First-principles data

[MACE-MPA-0 (machine-learned potential)] NiAl2 [#63]: mean atomic volume = 13.3 Å^3/atom
[LDA] CsKWF6 [#131]: mean atomic volume = 16.4 Å^3/atom
[GGA-PBEsol] ordered In0.75Ga0.25P0.25As0.75 [#25], under biaxial strain of -2% in the (001) plane: mean atomic volume = 25.6 Å^3/atom
[GGA-PBEsol] CdCrO2 [#11]: mean atomic volume = 14.1 Å^3/atom